We ran DFT-LDA on Nb$_{6}$AlIn (Pm$\bar{3}$, cubic) (remark: doubtful: it includes the strain energy of another functional's geometry) and found that its ΔH$_{mix}$ relative to Nb$_{3}$Al (Pm$\bar{3}$n) and Nb$_{3}$In (Pm$\bar{3}$n) is -3.891 meV per atom.